First-principles data

crystal	symmetry	case	functional	result
rhombohedral ordered AlP0.5As0.5	R3m, no. 160	at a pressure of 8 GPa	PBE	a 3.855 Å; c 18.89 Å; density 3.276 g cm⁻³; nearest-neighbor distance averaged over all atoms 2.341 Å; minimum distance from Al to its nearest neighbors 2.320 Å; maximum first-shell bond length around aluminum 2.401 Å
trigonal PtS6SnTa	P3m1, no. 156	-3% strain applied along the [1-100] axis	rev-vdW-DF2	density of states within about 0.2 eV of the Fermi energy 0.220 states/eV per atom; elastic strain energy 7.899 meV per atom; uniaxial stress (tension positive) -4.107 GPa
Na6S2O8FCl	Fm-3m	-	PBE+D4	electron effective mass 0.54 mₑ
tetragonal Li2O6SbTa	P4/m, no. 83	-	PBE	ΔHf -2.09 eV/atom